We ran RPBE on rescaled PBEsol geometries on the A step (close-packed, with a square microfacet) on the (111) surface of NiSi2 (fluorite structure, unreconstructed, terrace ending in a whole Si-Ni-Si layer, one layer high, from the vicinal (223) surface with terraces 15.4 Å wide, lowest-energy edge termination in PBEsol at midway chemical potentials, whose least coordinated atom is Si with 5 neighbours, stoichiometric) (remark: the same calculation in r2SCAN+rVV10 missed its lab check) and found that its step energy per repeat unit along the edge is 567 meV and its formation energy per unit length of step edge is 146.4 meV/Å.